First-principles data

HSE06 on r2SCAN geometries predicts that a Ga atom (bonded to 5 O; 3.70 Å from the defect) at an O vacancy holding one H (charge -1; as H on metal; the missing O was bonded to 2 Ga and 1 Zn; nearest metals Ga at 1.6 Å, Ga at 1.6 Å, Zn at 2.3 Å, Ga at 2.9 Å and Ga at 3.1 Å) in amorphous Ga-Zn oxide (Ga:Zn = 5:1) (remark: such values missed their lab check; a learned potential made the glass; metals trap two of the electrons; the sign means little, as η is near 1) has a quadrupole coupling C_Q of ⁷¹Ga of -9.2 MHz. LC-ωPBE-D3(BJ)/SMD//B3LYP-D4 with no outer waters gives the aqueous conversion of [Ba(C6H4O2)(OH)(H2O)6]⁻ (distorted capped square antiprismatic, singlet, ligand bound by 2 phenolic O) to [Ba(C6H4O2)(OH)(H2O)5]⁻ (dodecahedral, singlet, ligand bound by 2 phenolic O) (balanced by liquid water; ligand, in any protonation state: catecholate) (remark: not checked against measurements) a standard Gibbs energy change at 25 °C of 0.6 kJ/mol.